Simulation summary

Crystal; Symmetry; System; Functional; Calculated bandgap energy [eV]
In4NPAs2; R3m; +1% uniaxial strain along [1-100]; HISS; 0.0